DFT results

GaCoF6 in R-3 by DFT-PBEsol -> net magnetic moment μ 0.50 Bohr magnetons per atom
BaSrAg2Ge6 in Amm2 by DFT-r2SCAN -> V/N 22.5 Å³/atom